DFT results

Zr4Ir3Co [Pm, No. 6] by r²SCAN+rVV10 => mean density of states in a window of roughly ±0.4 eV centred on E_F 0.625 states/eV per atom